DFT results

| Compound | Symmetry | System | Method | Remark | Result | measured |
|---|---|---|---|---|---|---|
| Pd5C3Bi | P-3m1, #164 | - | r2SCAN | - | density 9.39 g/cm3; energy above the lowest-energy combination of other phases 285 meV/atom; cohesion energy 4.91 eV/atom; total density of states (TDOS) at E_F 0.67 per eV per atom | - |
| AuPt2Pd | P4/nmm, #129 | - | r2SCAN | - | formation energy per atom -0.03 eV/atom | - |
| RbB4CN3 (0001) surface | P-6m2, #187 | - | r2SCAN+rVV10 | - | surface energy σ 0.29 J/m2 | - |
| TiY4F16 | P-1, #2 | - | r2SCAN+rVV10 | - | bulk elastic modulus 44 GPa | - |
| RuCu2O4 | P41, #76 | - | r2SCAN | - | largest atomic magnetic moment 1.22 Bohr magnetons; saturation magnetization 0.00 T; energy advantage of parallel spin alignment over the best alternative arrangement -36 meV per magnetic atom | - |
| Mn2Cr3 (118) surface | I4/mmm, #139 | - | r2SCAN+rVV10 | - | surface energy σ 2.77 J/m2 | - |
| MnAl3N4 | Cm | (010) surface | r2SCAN | - | surface energy σ 2.19 J/m2 | - |
| ZnSr4N3 | P2/m, #10 | NM calculation | r2SCAN | - | formation energy per atom -0.67 eV/atom | - |
| TiInO3 | P21/c, #14 | - | r2SCAN+U | - | mean atomic volume 14.1 Å^3/atom | - |
| LaKSi | P4/nmm, #129 | - | r2SCAN | - | formation energy per atom -0.26 eV/atom | - |
| NiLa4Sb5 | P4/nmm, #129 | - | r2SCAN+rVV10 | - | density 6.63 g/cm3; energy above the lowest-energy combination of other phases 39 meV/atom; cohesion energy 4.81 eV/atom; total density of states (TDOS) at E_F 0.26 per eV per atom | - |
| SnV3 | Pm-3n, #223 | - | r2SCAN | - | net magnetization 0.00 μB/atom | - |
| Ru5Ti2B4 | Pbam, #55 | NM calculation | r2SCAN | - | mean atomic volume 11.1 Å^3/atom | - |
| Ni3BiO6 | Pc, #7 | - | r2SCAN+U+rVV10 | the magnetic order is undecided | net magnetization 0.00 μB/atom | - |
| SnMgY2O6 | P21/c, #14 | NM calculation | r2SCAN+U+rVV10 | - | density 5.85 g/cm3 | - |
| Cu2GeO4 | I41/a, #88 | - | r2SCAN+U | - | net magnetization 0.00 μB/atom | - |
| RuScAu2O6 | C2, #5 | - | r2SCAN | - | formation energy per atom -1.34 eV/atom | - |
| alpha-B6O | - | - | the RPA on the bulk modulus (on r2SCAN's orbitals) | - | bulk modulus K calculated within the RPA 231 GPa | bulk modulus 223 GPa (ceramic, 298 K, with <1% boron, extrapolated to zero porosity) |
| BiAgMg | Pnma, #62 | - | a learned potential, on a structure that the potential relaxed and DFT didn't | - | equilibrium volume V_0 from ML force field relaxation only (no DFT relaxation) 23.21 Å^3/atom; ΔE_f with both energy and relaxation from an ML potential instead of DFT -0.120 eV/atom; energy relative to competing phases from a machine-learning potential, on a geometry optimized with the potential but not with DFT 57 meV/atom | - |
| IrAl2O6 | P-31c, #163 | - | r2SCAN | - | bulk elastic modulus 221 GPa | - |
| MnSHBr | Pmn21, #31 | - | r2SCAN+rVV10 | - | formation energy per atom -0.81 eV/atom | - |
| RuAl2O5 | Pnna, #52 | - | r2SCAN | - | density 5.19 g/cm3; energy above the lowest-energy combination of other phases 173 meV/atom; cohesion energy 5.80 eV/atom; total density of states (TDOS) at E_F 0.11 per eV per atom | - |
| Mg8GeSi3O16 | Pm, #6 | - | r2SCAN | - | G 81 GPa; elastic modulus 201 GPa | - |
| V2Ru3LaO14 | C2, #5 | - | r2SCAN+U | - | mean atomic volume 12.5 Å^3/atom | - |
| SrSnNbN3 | Pcca | - | r2SCAN | - | mean atomic volume 16.4 Å^3/atom | - |
| Mn2Ti4Hf (10-14) surface | R-3m, #166 | - | r2SCAN | - | surface energy σ 1.77 J/m2 | - |
| WNa4Se4S | P21/c, #14 | - | r2SCAN | - | density 3.77 g/cm3; energy above the lowest-energy combination of other phases 40 meV/atom; cohesion energy 3.50 eV/atom | - |
| AlLiB4C4 | Cmce, #64 | - | r2SCAN | - | bulk elastic modulus 164 GPa | - |
| Cr6Pd2NiRb6Te12 | Fmmm, #69 | - | r2SCAN+rVV10 | - | bulk elastic modulus 19 GPa | - |
| AlBe4O4N | P3m1, #156 | - | r2SCAN | - | formation energy per atom -2.63 eV/atom | - |
| Al2CuPN4 | Pmn21, #31 | - | AFQMC on cohesion (with the RPA's size correction) | - | cohesive energy from auxiliary-field quantum Monte Carlo 5.22 eV/atom; proportion of the cohesion energy arising from correlation effects 42 % | - |
| Co5AlSi2 | R-3m | - | r2SCAN | - | net magnetization 0.69 μB/atom | - |